Simulation summary

LDA run on cubic Co (space group Fm-3m), (111) surface plane, 18.0 Å thick (remark: doubtful) finished: MCA energy (positive for easy-axis anisotropy) = 0.029 meV per atom, E_MCA/A of the film (> 0 for easy axis) = 0.806 mJ/m²